Simulation summary

ZnSe [Pmmn], (100) surface, 6.0 Å film
functional: PBEsol
ionization potential: 5.9 eV
experiment: ZnSe (F-43m): ionisation energy = 6.7 eV (approximate)

Pb4S2SeTe(100) surface [C2/m, #12], 14.0 Å thick
functional: LDA
ionization potential: 5.5 eV

Ca2SiS4 [Fddd], (001) surface, 11.2 Å film
functional: HSE03
ionization potential: 6.6 eV

ZrSe2I2 [C2/m, #12], two-dimensional structure, 2 layers thick
functional: HSE03+SOC
ionization potential: 6.0 eV

LuCuO2(11-20) surface [R-3m, #166], 5.1 Å thick
functional: PBEsol
ionization potential: 3.6 eV

K2TlVSe4(001) surface [I-42m, #121], 7.6 Å thick
functional: HSE06
ionization potential: 6.0 eV

Ag2SiSe3(100) surface [Cmc21, #36], 12.0 Å thick
functional: r2SCAN
ionization potential: 5.7 eV

cobalt phosphoselenide(001) surface [P213, #198], 8.3 Å thick
functional: HSEsol
ionization potential: 5.6 eV